| Compound | Space group | Case | measured | Method | Remark | Result |
|---|---|---|---|---|---|---|
| Al4 Mg1 Se8 Zn1 | R3m | - | - | HSE06 hybrid DFT | - | density 4.500 g/cm3; avg. NN distance r_NN 2.490 Å; a-axis lattice constant 7.561 Å; unit cell dimension c 18.54 Å; mean distance between the Al site and its first-shell neighbors 2.550 Å |
| Cd3 Li1 Pd18 Ta2 | I4mm | - | - | r2SCAN meta-GGA | - | density 11.72 g/cm3; avg. NN distance r_NN 2.749 Å; a-axis lattice constant 5.573 Å; unit cell dimension c 23.91 Å; mean distance between the lithium site and the 12 closest atoms 2.804 Å |
| At2 H1 La1 | R3m | - | - | HSE06+D3 | - | density 7.276 g/cm3; avg. NN distance r_NN 2.897 Å; a-axis lattice constant 4.253 Å; unit cell dimension c 24.48 Å; mean distance between the hydrogen site and the 3 closest atoms 2.455 Å |
| B2 BaO | - | - | BaO (Fm-3m): density 5.992 g/cm³ | r2SCAN meta-GGA | - | density 6.964 g/cm3; avg. NN distance r_NN 2.874 Å; a-axis lattice constant 3.319 Å; mean distance between the barium site and the 8 closest atoms 2.874 Å |
| Mo1 Nb2 Se8 W1 | Pmm2 | - | - | r²SCAN+D3(BJ) | - | density 7.153 g/cm3; avg. NN distance r_NN 2.543 Å; a-axis lattice constant 3.378 Å; cell length b 12.88 Å; unit cell dimension c 5.856 Å; mean distance between the molybdenum site and the 6 closest atoms 2.543 Å |
| BaRu3Cu2 | P6/mmm | - | - | r2SCAN meta-GGA | - | density 9.146 g/cm3; avg. NN distance r_NN 2.695 Å; a-axis lattice constant 5.241 Å; unit cell dimension c 4.333 Å; mean distance between the ruthenium site and the 8 closest atoms 2.631 Å |
| As2 Se5 Sn2 | P3m1 | - | - | r²SCAN+rVV10 | - | density 5.826 g/cm3; avg. NN distance r_NN 2.747 Å |
| Ir1 Mn4 Rh1 Si2 | P-4m2 | - | - | DFT (PBEsol) | - | density 9.975 g/cm3; avg. NN distance r_NN 2.486 Å; a-axis lattice constant 4.066 Å; unit cell dimension c 5.751 Å; mean distance between the manganese site and the 8 closest atoms 2.490 Å |
| Al1 Rh4 Ti5 | P4/mmm | - | - | r2SCAN meta-GGA | - | density 7.495 g/cm3; avg. NN distance r_NN 2.679 Å; a-axis lattice constant 3.198 Å; unit cell dimension c 14.68 Å; mean distance between the rhodium site and the 14 closest atoms 2.868 Å |
| Ni4 Re1 Y1 | F-43m | - | - | r2SCAN meta-GGA | - | density 10.44 g/cm3; avg. NN distance r_NN 2.560 Å; a-axis lattice constant 6.872 Å; mean distance between the rhenium site and the 16 closest atoms 2.879 Å |
| Co5 Ni1 Te8 | F-43m | - | - | r2SCAN meta-GGA | - | density 7.840 g/cm3; avg. NN distance r_NN 2.456 Å; a-axis lattice constant 10.52 Å; mean distance between the tellurium site and the 4 closest atoms 2.517 Å |
| In1 Nb3 O9 | P6mm | - | - | r2SCAN meta-GGA | - | density 4.740 g/cm3; avg. NN distance r_NN 1.937 Å; a-axis lattice constant 7.368 Å; unit cell dimension c 4.005 Å; mean distance between the niobium site and the 6 closest atoms 1.989 Å |
| ZrIr8 | I4/mmm | - | - | r2SCAN meta-GGA | - | density 20.16 g/cm3; avg. NN distance r_NN 2.731 Å; a-axis lattice constant 8.293 Å; unit cell dimension c 3.902 Å; mean distance between the zirconium site and the 12 closest atoms 2.782 Å |
| Ag1 Co9 Cu2 | P-1 | P-1 order with 50% unlike pairs | - | DFT (PBEsol) | - | density 9.536 g/cm3; avg. NN distance r_NN 2.431 Å; a-axis lattice constant 4.340 Å; cell length b 6.642 Å; unit cell dimension c 9.670 Å |
| Cd5 Hg2 S7 | R3m | - | - | r2SCAN meta-GGA | - | density 5.490 g/cm3; avg. NN distance r_NN 2.551 Å; a-axis lattice constant 4.174 Å; unit cell dimension c 71.43 Å; mean distance between the sulfur site and the 4 closest atoms 2.554 Å |
| Bi1 F6 Tl1 | Fm-3m | +1.2% uniaxial strain along [001] | - | HSE06 hybrid DFT | - | density 5.032 g/cm3; avg. NN distance r_NN 2.181 Å; d_min(F–first shell) 2.161 Å; distance from fluorine to the furthest atom in its first coordination sphere 2.276 Å; mean transverse strain ε_trans -0.084 % |
| Ag3 Ni2 Ti3 | R-3m | - | - | r2SCAN meta-GGA | - | density 7.990 g/cm3; avg. NN distance r_NN 2.772 Å; a-axis lattice constant 5.545 Å; unit cell dimension c 13.69 Å; mean distance between the nickel site and the 12 closest atoms 2.780 Å |
| Au2 Ge1 Hg1 S3 Se1 | Cm | - | - | DFT (PBEsol) | - | density 7.668 g/cm3; avg. NN distance r_NN 2.347 Å; a-axis lattice constant 8.275 Å; angle β between the conventional lattice vectors a and c 125.7 degrees |
| Al1 Fe1 Sn1 | I4mm | - | - | r2SCAN meta-GGA | - | density 7.224 g/cm3; avg. NN distance r_NN 2.618 Å; a-axis lattice constant 3.298 Å; unit cell dimension c 8.516 Å; mean distance between the tin site and the 10 closest atoms 2.781 Å |
| Hf1 S4 V1 | I-4 | - | - | r2SCAN meta-GGA | - | density 3.701 g/cm3; avg. NN distance r_NN 2.245 Å; a-axis lattice constant 5.596 Å; unit cell dimension c 10.25 Å; mean distance between the hafnium site and the 4 closest atoms 2.398 Å |
| Co1 Cu1 Ti2 | I4/mmm | - | - | DFT (PBEsol) | - | density 6.805 g/cm3; avg. NN distance r_NN 2.508 Å; a-axis lattice constant 3.806 Å; unit cell dimension c 14.71 Å; mean distance between the copper site and the 4 closest atoms 2.557 Å |
| Hf4 Ir3 Pt4 Rh1 Zn4 | P-43m | - | - | r2SCAN meta-GGA | - | density 16.01 g/cm3; avg. NN distance r_NN 2.733 Å; a-axis lattice constant 6.321 Å; mean distance between the hafnium site and the 8 closest atoms 2.737 Å |
| V11Fe | Immm | - | - | r2SCAN meta-GGA | - | density 6.617 g/cm3; avg. NN distance r_NN 2.524 Å; a-axis lattice constant 4.202 Å; cell length b 5.921 Å; unit cell dimension c 12.43 Å; mean distance between the iron site and the 8 closest atoms 2.523 Å |
| Be4 Te5 Zn1 | I-4m2 | - | - | r2SCAN meta-GGA | - | density 5.153 g/cm3; avg. NN distance r_NN 2.477 Å; a-axis lattice constant 4.063 Å; unit cell dimension c 28.86 Å; mean distance between the zinc site and the 4 closest atoms 2.607 Å |
| Au5 In1 | P-62m | - | - | r2SCAN meta-GGA | doubtful | density 16.82 g/cm3 |
| Ag4 Rh1 Sc5 | P4/mmm | - | - | r2SCAN meta-GGA | - | density 6.547 g/cm3; avg. NN distance r_NN 2.908 Å; a-axis lattice constant 3.355 Å; unit cell dimension c 17.11 Å; mean distance between the silver site and the 8 closest atoms 2.950 Å |
| Ag2 Cu1 Ta1 | P4/mmm | - | - | r2SCAN meta-GGA | - | density 12.05 g/cm3; avg. NN distance r_NN 2.724 Å; a-axis lattice constant 2.801 Å; unit cell dimension c 8.083 Å; mean distance between the silver site and the 12 closest atoms 2.822 Å |
| Hg3 Mg2 Se5 | I-4m2 | - | - | r2SCAN meta-GGA | - | density 6.154 g/cm3; avg. NN distance r_NN 2.615 Å; a-axis lattice constant 4.329 Å; unit cell dimension c 30.09 Å; mean distance between the selenium site and the 4 closest atoms 2.637 Å |
| Cd1 Te5 Zn4 | R-3m | - | - | r2SCAN meta-GGA | - | density 6.888 g/cm3; avg. NN distance r_NN 2.879 Å; a-axis lattice constant 4.090 Å; unit cell dimension c 50.52 Å; mean distance between the cadmium site and the 6 closest atoms 3.012 Å |
| Ag1 Co1 | R-3m | spins alternating (11-20) planes | - | DFT (PBEsol) | - | density 10.17 g/cm3; avg. NN distance r_NN 2.616 Å |
| Bi1 Sb1 Sn2 Te5 | P1 | P1 order with 33% unlike pairs | - | r2SCAN meta-GGA | - | density 6.394 g/cm3; avg. NN distance r_NN 2.979 Å; a-axis lattice constant 7.705 Å; cell length b 7.717 Å; unit cell dimension c 11.80 Å |
| Al1 Ni4 W1 | F-43m | - | - | DFT (PBEsol) | - | density 10.50 g/cm3; avg. NN distance r_NN 2.448 Å; a-axis lattice constant 6.556 Å; mean distance between the nickel site and the 6 closest atoms 2.318 Å |